DFT results

With DFT (PBEsol), we obtain for the ordered In0.6Ga0.4Te(001) surface (I4/mmm) (15.0 Å thin film) a calculated band gap Eg of 0.00 eV.

With r2SCAN meta-GGA, we obtain for the HfRhAl(001) surface (Pnma) (11.2 Å thin film) a mean nearest-neighbour (NN) spacing of 2.527 Å, a separation of the film's two opposite outermost atomic planes of 9.706 Å and a minimum interatomic distance of 2.478 Å.

Calculations on a neutral Zn vacancy (site 2 of 3) in Ag6Zn6Sn (C2/m) (26-atom supercell, elemental reference states) with r2SCAN+SOC yield a defect formation enthalpy ΔHf of 0.64 eV.

With EV93, we obtain for HfZrRuCo (F-43m) an average DOS within approximately ±0.2 eV of the Fermi level of 0.484 states/eV per atom, an average electron speed at the Fermi level of 4.420 10⁵ m/s, a spin polarisation in the vicinity of the Fermi level of 54.66 % and a maximum site-projected spin moment of 1.186 μ_B.